Crystal, System, Theory, Remark, Activation barrier with respect to the separately adsorbed reactants [eV]
reaction Ti(NH2)Cl2* + H* → Ti(NH2)Cl* + HCl* on the N/Ti-terminated TiN(100) surface, -, optB88-vdW//rev-vdW-DF2, "the same calculation in rev-vdW-DF2 missed its lab check; only an estimate, as no saddle converged; a reactant or product has no intact minimum", 2.13
the reaction Rh(chd)* + O* → Rh* + cyclo[CH(O)CH2CH2CHCHCH]* on Rh(111), "chd: 1,3-cyclohexadiene", rev-vdW-DF2, "this method missed its lab check; the saddle is only one stage's, and another may be higher; DFT didn't follow the whole path", 1.71